First-principles data

A C atom (in C16H41HfN4; bonded to 2 H, N and C; one of 8 alike) of reacted Hf(NEt2)4 (turned into C16H41HfN4 (with H from the slab, on O)) on α-cristobalite SiO2(101) with 4.9 single silanols per nm² (coverage 0.61 per nm²) was studied in r²SCAN ΔSCF on r²SCAN+rVV10 geometries (remark: not checked against measurements; other products may be lower), where its core-level C 1s binding-energy shift (relative to C bonded to 2 H, N and C in gaseous Hf(NEt2)4) equals -0.18 eV, its initial-state part of the C 1s shift (relative to C bonded to 2 H, N and C in gaseous Hf(NEt2)4) equals 0.36 eV and its final-state (screening) part of the C 1s shift (relative to C bonded to 2 H, N and C in gaseous Hf(NEt2)4) equals -0.54 eV. Within PBEsol ΔSCF on r²SCAN+rVV10 geometries, a C atom (in C3H7Cl2Si; bonded to 2 H, C and Si) of the adsorbed product of the step N-H* + Si(nPr)Cl3 → N-Si(nPr)Cl2* + HCl on β-Si3N4(0001) surface with 6.0 NH2 and 6.0 NH groups per nm² (coverage = 0.67/nm2) (remark: not checked against measurements; the product may have lower forms) is found to have a core-level C 1s binding-energy shift (relative to C bonded to 2 H, C and Si in gaseous Si(nPr)Cl3) of -1.95 eV. A C atom (bonded to 3 H and Al; one of 2 alike) of intact adsorbed AlMe3 on amorphous Al2O3 with 7.2 F per nm² (coverage 0.90 per nm²) was studied in r²SCAN ΔSCF on r²SCAN+rVV10 geometries (remark: not checked against measurements; one small patch, and a learned potential made the glass; the surface is metastable, as it has a lower form; partly dissociated, with a bond stretched by over 18%; at best metastable, as a reacted form is lower; a bond of the surface opens), where its C 1s binding energy shift relative to C bonded to 3 H and Al in gas-phase trimethylaluminum equals 0.30 eV, its initial-state contribution to the C 1s core-level shift relative to C bonded to 3 H and Al in gas-phase AlMe3 equals 1.00 eV and its final-state (screening) part of the C 1s shift (relative to C bonded to 3 H and Al in gaseous AlMe3) equals -0.70 eV. Within HSE06 ΔSCF on r²SCAN+rVV10 geometries, a C atom (in C9H24HfN3; bonded to 3 H and N; C-N 1.46 Å) of the adsorbed product of the step Hf(NEtMe)4 → Hf(NEtMe)3* + NEtMe* on bare monoclinic HfO2(-111) (coverage 0.76 per nm²) (remark: not checked against measurements; the product may have lower forms) is found to have a C 1s CLS (reference: C bound to 3 H and 1 N in gas-phase TEMAHf) of -0.30 eV. Within PBEsol ΔSCF on r²SCAN+rVV10 geometries, a C atom (in C3H7Si; bonded to 3 H and C) of reacted Si(nPr)Cl3 (split into C3H7Si (on Mo) and 3 × Cl (on Mo)) on clean Mo(110) (coverage = 0.89/nm2) (remark: not checked against measurements; other products may be lower; the hole is probably overscreened in this small cell; a charge-transfer final state, so the main line may lie higher) is found to have a core-level C 1s binding-energy shift (relative to C bonded to 3 H and C in gaseous Si(nPr)Cl3, after adding the adsorbate-free surface's work function) of -0.87 eV. Within PBEsol ΔSCF on r²SCAN+rVV10 geometries, a C atom (in C9H17HfN2; bonded to 3 H and N; one of 4 alike) of the adsorbed product of the step Si-H* + HfCp(NMe2)3 → Si-Hf(C5H5)(NMe2)2* + HNMe2 on H-terminated Si(100)-(2×1) (one H per dimer atom) (coverage = 0.85/nm2) (remark: not checked against measurements; the product may have lower forms) is found to have a C 1s core-level shift (CLS) from the C site with 3 H and one N as bonded neighbors in gas-phase Hf(C5H5)(NMe2)3 of -0.05 eV. Within r²SCAN ΔSCF on r²SCAN+rVV10 geometries, a C atom (in CH3In; bonded to 3 H and In) of reacted InMe3 (split into CH3In (on Ni and Si) and 2 × CH3 (on Si)) on bare NiSi(010), in the setting Pnma, whose b is the shortest axis (coverage 0.89 per nm²) (remark: not checked against measurements; the thin slab distorts; the surface is metastable, as it has a lower form; other products may be lower) is found to have a C 1s core-level shift (CLS) referenced to C with 3 H and one In as bonded neighbors in the free TMIn molecule, corrected by adding the work function of the adsorbate-free surface of -1.02 eV, an initial-state part of the C 1s shift (relative to C bonded to 3 H and In in gaseous InMe3, after adding the adsorbate-free surface's work function) of 1.07 eV and a final-state (screening) part of the C 1s shift (relative to C bonded to 3 H and In in gaseous InMe3, after adding the adsorbate-free surface's work function) of -2.09 eV. A C atom (in C2H5Zn; bonded to 2 H, C and Zn) of the adsorbed product of the step ZnEt2 → ZnEt* + Et* on bare Ru(0001) (coverage 0.99 per nm²) was studied in r²SCAN ΔSCF on r²SCAN+rVV10 geometries (remark: not checked against measurements; the product may have lower forms; a charge-transfer final state, so the main line may lie higher), where its core-level C 1s binding-energy shift (relative to C bonded to 2 H, C and Zn in gaseous ZnEt2, after adding the adsorbate-free surface's work function) equals -1.47 eV and its final-state (screening) part of the C 1s shift (relative to C bonded to 2 H, C and Zn in gaseous ZnEt2, after adding the adsorbate-free surface's work function) equals -2.14 eV. Within RPBE ΔSCF on r²SCAN+rVV10 geometries, a C atom (bonded to 3 H and N; one of 8 alike) of intact adsorbed Zr(NMe2)4 on clean Ir(111) (coverage = 0.98/nm2) (remark: not checked against measurements) is found to have a ΔBE(C 1s) vs. C bonded to 3 H and N in Zr(NMe2)4(g), after adding the work function Φ of the adsorbate-free surface of -0.90 eV. Within HSE06 ΔSCF on r²SCAN+rVV10 geometries, a C atom (in a molecule with no bond to the surface; bonded to 2 H and 2 C; one of 2 alike) of intact adsorbed Ru(EtCp)2 on a-InGaZnO4 functionalized with OH at 6.9 groups/nm² (coverage = 0.86/nm2) (remark: not checked against measurements; one small patch, and a learned potential made the glass; the surface is metastable, as it has a lower form) is found to have a core-level C 1s binding-energy shift (relative to C bonded to 2 H and 2 C in gaseous Ru(EtCp)2) of -0.32 eV. A C atom (in C3H9Si; bonded to 3 H and Si; one of 2 alike) of the adsorbed product of the step SiMe3(NMe2) → SiMe3* + NMe2* on bare, unpassivated (10-10) AlN (coverage = 1.08/nm2) was studied in HSE06 ΔSCF on r²SCAN+rVV10 geometries (remark: not checked against measurements; the product may have lower forms), where its C 1s core-level shift relative to C bonded to 3 H and one Si in gas-phase SiMe3(NMe2) equals -1.04 eV. Within RPBE ΔSCF on r²SCAN+rVV10 geometries, a C atom (in C2H6Al; bonded to 3 H and Al) of the adsorbed product of the step AlMe3 → AlMe2* + Me* on clean W(110) (coverage = 0.88/nm2) (remark: not checked against measurements; the product may have lower forms) is found to have a chemical shift of the carbon 1s binding energy relative to carbon bound to 3 H and Al in vapour-phase trimethylaluminium, after adding the work function that the surface has before adsorption of -1.40 eV.